DFT results

Compound, Space group, System, Theory, a-axis lattice constant [angstrom], Lattice parameter c [angstrom], Average bond length at the dopant site (10 nearest neighbors) [angstrom], ΔV_atom/V_atom [%]
SrMgAu₅, #119, "Cd-for-Mg substitution, 1-in-4 replacement", DFT-r2SCAN, 7.229, 5.436, 2.944, 0.572